Calculated properties

We ran r²SCAN on an In atom (bonded to 6 O; 3.82 Å from the defect) at interstitial H (charge +1; as a hydroxyl; nearest metals Ga at 2.6 Å, In at 2.6 Å, In at 2.8 Å, In at 3.0 Å and In at 3.3 Å) in amorphous mixed oxide of indium, gallium and zinc in the atomic proportions 4:1:1 (remark: such values missed their lab check, which had only other elements; a learned potential made the glass; the structure isn't a minimum in HSE06; includes a lasting rearrangement of the glass) and found that its QCC C_Q for In-115 is 274 MHz and its electric field gradient asymmetry parameter is 0.42.

When an In atom (bonded to 6 O at 2.16 to 2.39 Å) in amorphous In-Ga mixed oxide with a molar In-to-Ga ratio of 2:1 (non-defective cell, melt-quench realization 8) is calculated with LAK on r2SCAN geometries (remark: such values missed their lab check, which had only other elements; a learned potential made the glass), the QCC C_Q for In-115 is 185 MHz.

When an In atom (bonded to 5 O and 1 H; to 6 O without the defect; 1.90 Å from the defect) at an O vacancy holding one H (charge +1; as H on metal; the missing O was bonded to 2 In and 1 Zn; nearest metals Zn at 1.9 Å, In at 2.2 Å, In at 2.6 Å, Zn at 2.7 Å and In at 3.3 Å) in amorphous In-Zn oxide (In:Zn = 5:1) is calculated with r²SCAN (remark: such values missed their lab check, which had only other elements; a learned potential made the glass; includes a lasting rearrangement of the glass), the QCC C_Q for In-115 is -187 MHz and the electric field gradient asymmetry parameter is 0.68.

When an In atom (bonded to 6 O; 3.33 Å from the defect) at interstitial H (charge -1; as H on metal; nearest metals Zn at 1.6 Å, Zn at 1.7 Å, In at 3.3 Å, Zn at 3.5 Å and In at 3.6 Å) in amorphous In-Zn mixed oxide with a molar In-to-Zn ratio of 1:1 is calculated with r²SCAN (remark: such values missed their lab check, which had only other elements; a learned potential made the glass; usually not the lowest form at this charge; the sign means little, as η is near 1), the QCC C_Q for In-115 is 208 MHz and the electric field gradient asymmetry parameter is 0.90.

When an In atom (bonded to 6 O; 3.03 Å from the defect) at interstitial H (charge -1; as H on metal; nearest metals In at 1.7 Å, In at 3.0 Å, Ga at 3.1 Å, Ga at 3.3 Å and Ga at 3.6 Å) in amorphous mixed oxide of indium, gallium and zinc in the atomic proportions 2:3:1 is calculated with LAK on r2SCAN geometries (remark: such values missed their lab check, which had only other elements; a learned potential made the glass; usually not the lowest form at this charge), the QCC C_Q for In-115 is 103 MHz.

We ran HSE06 on r2SCAN geometries on an In atom (neighbours O at 2.10, 2.17, 2.17, 2.23 and 2.23 Å; H at 1.92 Å; nearest metal In at 3.15 Å; 1.92 Å from the defect) at an O vacancy holding one H (charge +1; as H on metal; the missing O was bonded to 3 In and 1 Ga; nearest metals In at 2.1 Å, Ga at 2.2 Å, In at 2.2 Å, In at 2.5 Å and In at 3.4 Å) in amorphous In-Ga mixed oxide with a molar In-to-Ga ratio of 3:1 (remark: such values missed their lab check, which had only other elements; a learned potential made the glass) and found that its QCC C_Q for In-115 is 133 MHz and its electric field gradient asymmetry parameter is 0.69.

We ran r²SCAN on an In atom (bonded to 6 O; 2.31 Å from the defect) at an O vacancy (charge +2; the missing O was bonded to 3 In and 1 Zn; nearest metals In at 2.3 Å, In at 2.3 Å, Zn at 2.5 Å, In at 2.5 Å and Ga at 3.4 Å) in amorphous mixed oxide of indium, gallium and zinc in the atomic proportions 3:2:1 (remark: such values missed their lab check, which had only other elements; a learned potential made the glass; includes a lasting rearrangement of the glass) and found that its QCC C_Q for In-115 is -224 MHz and its electric field gradient asymmetry parameter is 0.82.

We ran r2SCAN with semicore states on an In atom (bonded to 5 O at 2.08 to 2.33 Å) in amorphous In-Ga mixed oxide with a molar In-to-Ga ratio of 1:2 (non-defective cell, melt-quench realization 7) (remark: such values missed their lab check, which had only other elements; a learned potential made the glass) and found that its QCC C_Q for In-115 is 337 MHz.